Computed values

Q: What does DFT-PBEsol give for CaGaAlS4 [P4/nbm]?
A: The reciprocal of the direction-averaged inverse hole effective mass is 0.753 m_e, the Hill shear modulus is 26.40 GPa, the Hill Young's modulus EH is 65.78 GPa, the elastic tensor component C11 is 66.28 GPa and the elastic tensor component C12 is 28.31 GPa.

Task: estimate the DFT (r2SCAN) result for orthorhombic Sc2BiSbO8 [Immm].
Answer: reciprocal of the direction-averaged inverse hole effective mass 1.639 m_e

Task: estimate the DFT-PBEsol result for tetragonal CuScCl4 [I-4] (remark: doubtful: two programs disagree under PBEsol).
Answer: reciprocal of the direction-averaged inverse hole effective mass 9.018 m_e and ν (Hill average) 0.192

Q: What does LMBJ give for tetragonal InGaS2 [I4/mcm]?
A: The reciprocal of the direction-averaged inverse hole effective mass is 0.553 m_e.

Q: What does vdW-DF3-opt2 give for HfPt2S6 [R-3]?
A: The reciprocal of the direction-averaged inverse hole effective mass is 1.294 m_e.

Task: estimate the MVS result for rhombohedral InGa3Al4Sb8 [R3m].
Answer: reciprocal of the direction-averaged inverse hole effective mass 0.289 m_e

Task: estimate the BEEF-vdW result for Sr2AlNbO6 [I4/m] (remark: doubtful).
Answer: reciprocal of the direction-averaged inverse hole effective mass 1.216 m_e, Hill shear modulus 103.9 GPa, Hill Young's modulus EH 257.1 GPa, elastic tensor component C11 310.3 GPa and elastic tensor component C12 72.47 GPa

Q: What does DFT (LDA) give for MgCN2 [R-3m] (at 4 GPa)?
A: The reciprocal of the direction-averaged inverse hole effective mass is 1.226 m_e.

Q: What does WC give for orthorhombic Sr2Cu3AgTe4 [C222]?
A: The reciprocal of the direction-averaged inverse hole effective mass is 0.459 m_e.

Task: estimate the TM result for orthorhombic Cs2TaOBr3Cl2 [Fmm2].
Answer: reciprocal of the direction-averaged inverse hole effective mass 1.071 m_e and energy relative to the composition-weighted average of Cs2TaOCl5 and Cs2TaOBr5 in their I4mm forms 0.864 meV/atom

Q: What does DFT (r2SCAN) give for monoclinic BaCaN12 [Pm] (remark: doubtful)?
A: The reciprocal of the direction-averaged inverse hole effective mass is 6.454 m_e.

Q: What does r2SCAN+D3(BJ)-ATM give for monoclinic Zn3SbI3 [Pm]?
A: The reciprocal of the direction-averaged inverse hole effective mass is 0.274 m_e.

Task: estimate the DFT (r2SCAN) result for RbLiCu2Br4 [I222].
Answer: reciprocal of the direction-averaged inverse hole effective mass 1.363 m_e

Q: What does optB88-vdW give for monoclinic Rb2NaRhI4Br2 [C2/m] (remark: doubtful)?
A: The reciprocal of the direction-averaged inverse hole effective mass is 2.194 m_e.

Task: estimate the DFT (LDA) result for CsZnInBr6 [P312] (remark: doubtful).
Answer: reciprocal of the direction-averaged inverse hole effective mass 1.665 m_e

Task: estimate the r2SCAN+D3(BJ) result for orthorhombic Ti2N2O [Cmc2_1] (remark: doubtful).
Answer: reciprocal of the direction-averaged inverse hole effective mass 2.061 m_e

Q: What does WC give for trigonal NaLiTiF6 [P312] (remark: doubtful)?
A: The reciprocal of the direction-averaged inverse hole effective mass is 3.181 m_e.

Task: estimate the SG4 result for orthorhombic SrPbHf2O6 [Imm2].
Answer: reciprocal of the direction-averaged inverse hole effective mass 1.767 m_e

Task: estimate the DFT (r2SCAN) result for Y3Sc2GaN6 [Cmmm].
Answer: reciprocal of the direction-averaged inverse hole effective mass 0.325 m_e, Hill shear modulus 127.8 GPa, Hill Young's modulus EH 310.0 GPa, ν (Hill average) 0.213 and longitudinal acoustic velocity (polycrystalline average) 8.028 km s⁻¹

Task: estimate the r2SCAN+D3(BJ)-ATM result for monoclinic Mg2BeSe3 [Cc].
Answer: reciprocal of the direction-averaged inverse hole effective mass 0.573 m_e

Task: estimate the DFT (r2SCAN) result for triclinic ZnGa2STe3 [P1] (remark: doubtful).
Answer: reciprocal of the direction-averaged inverse hole effective mass 0.324 m_e

Task: estimate the DFT-PBEsol result for triclinic Na2HgBr2I2 [P1].
Answer: reciprocal of the direction-averaged inverse hole effective mass 1.028 m_e, Hill shear modulus 1.50 GPa, Hill Young's modulus EH 4.19 GPa, ν (Hill average) 0.393 and longitudinal acoustic velocity (polycrystalline average) 1.448 km s⁻¹

Q: What does SCAN+rVV10 give for tetragonal Na3Hg2In3Te8 [P-4]?
A: The reciprocal of the direction-averaged inverse hole effective mass is 0.293 m_e.

Q: What does DFT-PBEsol give for LiZn2InO4 [I-42m]?
A: The reciprocal of the direction-averaged inverse hole effective mass is 0.609 m_e, the Hill shear modulus is 31.16 GPa, the Hill Young's modulus EH is 84.96 GPa, the elastic tensor component C11 is 116.1 GPa and the elastic tensor component C12 is 94.96 GPa.

Q: What does TPSS give for rhombohedral MgAlPSe [R3m]?
A: The reciprocal of the direction-averaged inverse hole effective mass is 0.400 m_e.

Q: What does MS1 give for ScInN2 [Cm] (remark: doubtful)?
A: The reciprocal of the direction-averaged inverse hole effective mass is 0.619 m_e.

Task: estimate the DFT (r2SCAN) result for tetragonal Sc2O2ClBr [P4mm] (remark: doubtful).
Answer: reciprocal of the direction-averaged inverse hole effective mass 0.981 m_e

Q: What does rVV10 give for TlInH2S2 [P-1]?
A: The reciprocal of the direction-averaged inverse hole effective mass is 1.779 m_e, the Hill shear modulus is 5.52 GPa, the Hill Young's modulus EH is 14.52 GPa, the highest zone-center phonon frequency of the computed cell is 4248 cm-1, the energy relative to the composition-weighted average of InHS and TlHS in their P-1 forms is -22.37 meV/atom and the ν (Hill average) is 0.314.

Task: estimate the mBJ result for Ga4PAsSb2 [Amm2].
Answer: reciprocal of the direction-averaged inverse hole effective mass 0.154 m_e

Q: What does DFT (r2SCAN) give for Na2In4ICl5 [C2/m] (remark: doubtful)?
A: The reciprocal of the direction-averaged inverse hole effective mass is 0.845 m_e.

Q: What does DFT-PBEsol give for Ba3Zn3SbAs2H3 [R3]?
A: The reciprocal of the direction-averaged inverse hole effective mass is 1.429 m_e, the Hill shear modulus is 35.96 GPa, the Hill Young's modulus EH is 87.19 GPa, the elastic tensor component C11 is 119.0 GPa and the elastic tensor component C12 is 30.46 GPa.

Task: estimate the r2SCAN-L result for Ca2Y4SO7 [R3m] (remark: doubtful).
Answer: reciprocal of the direction-averaged inverse hole effective mass 1.589 m_e